formula; space group; case; theory; remark; result
gaseous Al(vinyl)Cl2⁺; -; doublet, cation of: dichloro(vinyl)aluminium; ωB97X-D3(BJ); -; "Hirshfeld partial charge on aluminum 0.66 e; q_Hirshfeld(vinyl) 0.51 e; Hirshfeld charge per Cl atom -0.09 e; Hirshfeld atomic spin population of aluminum 0.07; net spin population on the vinyl moiety from Hirshfeld partitioning 0.89; Hirshfeld atomic spin population of each Cl 0.00"
wurtzite AlN; P63mc, no. 186; Cr substitutional on Al (Cr_Al), most stable configuration of each charge state; DD-r²SCAN; not checked against measurements; "lowest eigenvalue of the elastic dipole tensor in charge state 0 (positive for lattice expansion) 0.8 eV; intermediate principal elastic dipole component, charge 0 (sign convention: positive = expansive) 3.8 eV; largest eigenvalue of the defect force-dipole tensor at charge 0 (positive when the defect expands the lattice) 8.2 eV"
low-density amorphous structure of InGaZnO4 at 4.75 grams per cubic centimetre; -; O atom (bonded to 1 In, 2 Ga and 1 Zn at 1.89 to 2.34 Å), defect-free, melt-quenched sample 8; r²SCAN with semicore states; "such values missed their lab check; a learned potential made the glass"; oxygen-17 quadrupolar coupling C_Q 4.03 MHz
gas-phase EI fragmentation pathway SiH(NH2) + e⁻ → [SiH]⁺ + NH2 + 2e⁻; -; -; B2GP-PLYP-D3(BJ)//ωB97X-D3(BJ); not checked against measurements; thermodynamic threshold energy at 0 K 12.33 eV
bare W(110) slab; -; "reaction MoCp2H2 → C10H11Mo* + H* (by C-H scission; MoCp2H2 = bis(cyclopentadienyl)dihydridomolybdenum) at a full inhibitor layer of acetic acid (bound by AcOH → C2H3O2* + ½ H2; 7.4 per nm²), cell footprint 1.48 nm², gas pressure set to 10 Pa"; transition-state theory on rev-vdW-DF2//r²SCAN+rVV10; "not checked against measurements; from a constrained structure, not a true saddle; the final products' energy is unknown; with estimated vibrations"; "base-10 logarithm of the per-site net rate in s⁻¹ at 150 °C, assuming no competing reactions -91.3; base-10 logarithm of the per-site net rate in s⁻¹ at 250 °C, assuming no competing reactions -74.1; base-10 logarithm of the per-site net rate in s⁻¹ at 350 °C, assuming no competing reactions -62.3"
a single W adatom on one layer of pseudomorphic Ti on Ta(110); -; -; transition-state theory on RPBE with PBEsol's prefactor; "not checked against measurements; the added element's arrangement is assumed"; "adatom hop rate per path along the easy diffusion direction at 25 °C 120000 s⁻¹; adatom hop rate per path along the easy diffusion direction at 100 °C 4e+06 s⁻¹; adatom hop rate per path along the easy diffusion direction at 250 °C 2.1e+08 s⁻¹; adatom hop rate per path along the easy diffusion direction at 400 °C 1.8e+09 s⁻¹"
amorphous Ga-Zn-O with Ga:Zn = 1:1; -; "O atom (neighbours Ga at 1.82 Å (which has 3 O), Ga at 1.83 Å (4 O), Zn at 1.96 Å (4 O); 3.1 Å from the defect) at an O vacancy (charge +1; the missing O was bonded to 2 Ga and 1 Zn; nearest metals Ga at 1.9 Å, Ga at 1.9 Å, Ga at 3.5 Å, Ga at 3.6 Å and Zn at 3.6 Å)"; LAK on r²SCAN geometries; "not checked against measurements; a learned potential made the glass; the structure isn't a minimum in HSE06; this form is never the stable one in HSE06"; "A_iso(¹⁷O) -36.0 MHz; principal ¹⁷O HFCC (smallest in magnitude) -25.2 MHz; oxygen-17 principal hyperfine parameter A of intermediate magnitude -25.4 MHz; principal ¹⁷O HFCC (largest in magnitude) -57.2 MHz"
Ga2O3 in the amorphous state; -; "O atom (bonded to 3 Ga; 2.57 Å from the defect) at an O vacancy holding one H (charge +1; as H on metal; the missing O was bonded to 3 Ga; nearest metals Ga at 1.8 Å, Ga at 1.9 Å, Ga at 2.4 Å, Ga at 3.3 Å and Ga at 3.6 Å)"; HSE06 on r²SCAN geometries; "such values missed their lab check; a learned potential made the glass"; oxygen-17 quadrupolar coupling C_Q 4.61 MHz
amorphous SiO2 surface bearing 4.1 OH groups per nm²; -; reaction O-H* + SiMe3(NEt2) → O-SiMe3* + HNEt2 (SiMe3(NEt2) = (diethylamino)trimethylsilane), A = 1.45 nm² per cell; ωB97M-V//r²SCAN+rVV10; "not checked against measurements; one patch of a glass that a learned potential made; the reference surface relaxed to a lower form; the slab has a lower form"; "reaction energy from the separated reactants to the adsorbed products -1.62 eV; ΔE, separated reactants → separated products -1.00 eV; product desorption energy 0.62 eV"
L12 NbZn3; Pm-3m, no. 221; cell and coordinates from the r²SCAN meta-GGA; PBEsol + Boltzmann transport with a constant mean free path; "the same calculation in r2SCAN missed its lab check; the mean Hall coefficient's sign depends on the scattering that is assumed"; normal Hall coefficient at 295 K (low field, negative for n-type conduction) 0.524 ×10⁻¹⁰ m³/C
interstitial O at a Σ11 (113)[1-10] symmetric tilt grain boundary in C1-structured NiSi2; -; most stable interstitial segregation site, A = 0.72 nm² per solute atom; r2SCAN meta-GGA; not checked against measurements; E_seg relative to a bulk NiSi2 interstitial site (negative = bound) -1.76 eV
H3PO4-assisted hydrolysis of the Si–N bond in the silicon nitride cluster model Si(OH)3-NHSi(OH)3 in aqueous solution; -; microsolvated by 3 extra waters, 1 mol/L etchant, associative route; PBE0-D3(BJ)/SMD//B3LYP-D4; "this method missed its lab check; the change with temperature is unreliable; ωB97M-V's Si-N barriers are far below those from measured etch rates"; "log10 of the Eyring rate constant per bond (s⁻¹) at 80 °C and 1 M etchant 4.5; log10 of the Eyring rate constant per bond (s⁻¹) at 160 °C and 1 M etchant 3.8"
β-ZrF4(100); -; reaction Zr* + 4 F* + 3 Hacac(g) → Zr vacancy + ZrF(acac)3(g) + 3 HF(g) at a top Zr atom (originally bonded to 6 F), 1.54 nm² cell; HSE06-D3(BJ)//r²SCAN+rVV10; r2SCAN+rVV10 missed its lab check on which materials etch; overall reaction energy per atom removed 2.96 eV
H2S/Si(111):OH, with each top-layer Si bonded to a single OH; -; adsorbed without dissociation, 0.87/nm²; RPA@PBEsol//r²SCAN+rVV10; "not checked against measurements; an idealized termination"; energy of adsorption, negative when adsorption is favorable -0.29 eV
interstitial H near the interfaces of the Si(110)/SiO2/HfO2 stack; -; 2.7 Å into the amorphous SiO2 from interface 3, the second interface of SiO2 with HfO2, bonded to 1 O at charge +1, bonded to 1 Hf at charge -1; TASK; "one site in one model; one charge is only metastable; its depth differs with its charge; the same calculation in HSE06 missed its lab check"; "energy of the +1/0 charge transition level above the valence-band maximum of silicon 1.71 eV; energy of the 0/-1 charge transition level above the valence-band maximum of silicon -0.33 eV"
O in an interstitial site at the commensurate NiAl(110)/3C-SiC(111) interface with Si termination on the SiC side; -; areal solute density 1/1.16 nm⁻², commensurate 10:14 surface cells, θ = 10.9°, ε(SiC) = 1.4%, -0.6%; RPBE; "the same calculation in r2SCAN missed its lab check; an idealized interface, with no sites tried inside the SiC; includes a transfer of charge that parted faces wouldn't have"; Rice-Wang embrittlement energy per solute atom, signed negative for embrittlers and positive for cohesion enhancers, solute ending up on the SiC fracture surface -0.31 eV